Computed values

## Ba₅Sr₄Mg in P4/mmm
OFR2 results
density of states within about 0.2 eV of the Fermi level: 1.454 states/eV per atom

## CrPt₃ in I4/mmm, Ni_Pt defect (site 1 of 2), 1/24 substitution
DFT (PBEsol) results
density of states within about 0.4 eV of the Fermi level: 1.057 states/eV per atom
spin polarisation near the Fermi level: 2.42 %
largest spin moment on one atom: 2.532 μB